Simulation summary

At the HSE06 ΔSCF on r²SCAN geometries level, a Zn atom (with a share of the trapped electrons; neighbours O at 1.96, 1.98 and 2.18 Å; nearest metal In at 2.78 Å; 4.15 Å from the defect) at interstitial H (charge -1; as a hydroxyl; nearest metals Zn at 2.4 Å, Ga at 2.5 Å, Ga at 2.7 Å, Zn at 2.9 Å and Zn at 2.9 Å) in amorphous InGaZnO4 (remark: not checked against measurements; a learned potential made the glass; it may ionize in a larger cell; metals trap two of the electrons, and in HSE06 such forms are almost never as stable as charge +1; without the cell's charged background, about 0.2 eV higher per unit of positive charge) shows a core-level Zn 2p binding-energy shift (relative to its element's mean in the defect-free film) of -0.54 eV.